First-principles data

DFT (r2SCAN) gives the (0 1 0) facet of ordered Mg₀.₈Zn₀.₂O (space group Immm, orthorhombic) (8.4 Å thick) a surface energy of 1.04 J/m². DFT-LDA predicts that a sheet of AsN (space group Cmc21) (2 layers) has a cleavage energy of 0.34 J/m². PET-OMat-S (machine-learned potential) predicts that the (110) surface of SrPdPtAs2 (space group P4/nmm) (8.9 Å film) has a surface energy of 0.62 J/m². HSE03 gives the (0 1 0) facet of TiTa₂NbO₈ (space group Imm2, orthorhombic) (10.3 Å thick) (remark: doubtful: this k-mesh is coarse for a metal) a work function of 3.55 eV.